First-principles data

compound; system; functional; remark; mean defect scattering rate of 2 THz phonons [ns⁻¹]; mean defect scattering rate of 3 THz phonons [ns⁻¹]; mean defect scattering rate of 4 THz phonons [ns⁻¹]; mean defect scattering rate of 6 THz phonons [ns⁻¹]; mean defect scattering rate of 8 THz phonons [ns⁻¹]; mean defect scattering rate of 12 THz phonons [ns⁻¹]
3C-SiC; Fe_Si, charge +1, 1 unpaired electron, no free-carrier scattering, 1e20 defects/cm³; HSE06 (partly with r²SCAN force constants) + T-matrix and Boltzmann transport; "the same calculation in r2SCAN missed its lab check on dopants that give free carriers; the defect's scattering is probably a little low; leaves out scattering by the defect's spin or reorientation; from a small supercell, whose images affect the defect strongly"; 0.17; 1.0; 4.5; 160; 120; 81